First-principles data

Within DFT-HSE06, Sn-site Bi in triclinic I4Li2Sn (space group #2) (on 1 of 5 sublattice sites) is found to have a net magnetic moment of the simulation cell (spin only) of 1 Bohr magnetons and a highest spin moment of any atom of 0.539 Bohr magnetons.

Within DFT-r2SCAN, the neutral O vacancy in rhombohedral HfO3Pb (space group #160) (35-atom supercell, referenced to the pure elements) is found to have an energy of formation of 5.6 eV.